DFT results

Sr2SbCl [P3m1]
functional: r²SCAN
remark: doubtful: it includes the strain energy of another functional's geometry
E$_{form}$: -1.8 eV per atom